Computed values

When amorphous Al31Ba25Si25B19 oxide is calculated with r2SCAN+rVV10 (remark: a learned potential made the glass), the average distance between bonded atoms is 2.109 Å and the ΔE_f is -3.09 eV/atom.
We ran r2SCAN+rVV10 on amorphous Si50B30Ca10Mg10 oxynitride with 30% N (remark: a learned potential made the glass) and found that its average distance between bonded atoms is 1.767 Å and its ΔE_f is -2.28 eV/atom.